Formula & Symmetry & Method & low-frequency dielectric constant \\
\hline
AgK2O2Rb3Te & P-4m2 & r²SCAN & 7 \\
F4K2O2W & C2/m & GGA-PBEsol & 12 \\